| Formula | Symmetry | Theory | Result |
|---|---|---|---|
| trigonal NaLiPtF$_6$ | P$\bar{3}$1c, #163 | r²SCAN | quadrupole coupling size (Li) 0.036 MHz; highest NQR line (Li) 0.018 MHz; field gradient Vzz (F) 21.8 ×10²¹ V/m²; field gradient's asymmetry (F) 0.13 |
| Mg4Zn2In | R-3m | r²SCAN | quadrupole coupling size (In) 29.2 MHz; highest NQR line (In) 4.86 MHz |
| C8H20Cl2CoN4O4 | P-1 | r²SCAN+rVV10 | quadrupole coupling size (Cl) 9.72 MHz; highest NQR line (Cl) 4.97 MHz |
| La2ZnIrO6 | P21/c | r²SCAN | quadrupole coupling size (Zn) 5.95 MHz; highest NQR line (Zn) 1.70 MHz |